Q: What does r2SCAN shifted to the HSE06 gap give for Na4LiNp3N8 [R-3m]?
A: The computed offset of the absorption onset above the band gap is 0.17 eV, the E_onset (direct absorption, α = 10/μm) is 2.41 eV, the α_direct at λ = 589 nm is 4.6 per μm and the ideal PCE at 0.5 μm absorber thickness (direct transitions only) is 21.0 %.

Task: estimate the r2SCAN shifted to the HSE06 gap result for Y2CrS4 [Pca21].
Answer: computed offset of the absorption onset above the band gap 0.30 eV, E_onset (direct absorption, α = 10/μm) 1.89 eV, α_direct at λ = 589 nm 19 per μm and ideal PCE at 0.5 μm absorber thickness (direct transitions only) 25.5 %